{"formula": "Si vacancy near the interface of SiO2 on 4H-SiC(11-20)", "case": "in 4H-SiC, 5.3 Å from interface 2, site coordinated by 4 C", "xc": "DFT-HSE06", "remark": "one site in one model; this method missed its lab check", "isotropic C-13 hyperfine coupling of the atom with the most spin (charge state -2) [MHz]": 65.8}